First-principles data

Co2MnTaSb2 (I-42d, no. 122)
functional: r2SCAN
volume: 17 Å³ per atom

Ta6Au5C4 (P-3m1)
functional: r2SCAN
calculated band gap: 0.0 eV